Simulation summary

tetragonal Ge<sub>2</sub>Si<sub>5</sub> (space group I-4m2, No. 119), neutral native Ge interstitial (Ge<sub>i</sub>), 70-atom simulation cell
functional: HSE06
calculated largest E<sub>g</sub> near the Fermi energy: 0.876 eV
calculated ε(lowest unoccupied) − ε(highest occupied): 0.000 eV

monoclinic WMoVSe<sub>6</sub> (space group Cm, No. 8), two-dimensional crystal, 1L
functional: HSE06+D3(BJ)
magnetic moment per atom: 0.11 μ_B/atom

monoclinic CdSnGe<sub>2</sub>O<sub>6</sub> (space group C2/c, No. 15), (001) face, slab thickness = 10.5 Å
functional: HSE12s
CBM depth below vacuum: 3.54 eV

monoclinic SnGe<sub>7</sub>Si<sub>4</sub> (space group Pm, No. 6)
functional: HSE06
calculated largest E<sub>g</sub> near the Fermi energy: 0.651 eV
calculated ε(lowest unoccupied) − ε(highest occupied): 0.651 eV